rev-vdW-DF2 gives SiH$_2$Cl on Si-terminated IrSi(011) (cell axes b < a < c) pre-covered with 19.1 Ir/nm² (1.57 nm² cell) (remark: an adsorbed state may be short-lived) a d$_{min}$(Si–Ir), adsorbate Si to surface Ir of 2.30 Å, a d$_{min}$(Cl–Ir), adsorbate Cl to surface Ir of 2.69 Å, a r(Si–H) within the adsorbate of 1.49 Å and a r(Si–Cl) within the adsorbate of 2.17 Å.